Calculated properties

* wurtzite cadmium(II) oxide (P6_3mc), neutral interstitial Cu atom (Cu_i), 36-site supercell, μ_O at the O-rich limit: DFT-PBEsol ΔEf 1.08 eV
* alpha-quartz germania, neutral O vacancy (V_O), 27-site supercell, μ_Ge at the Ge-rich limit: PET-OMat-S (machine-learned potential) ΔEf 0.70 eV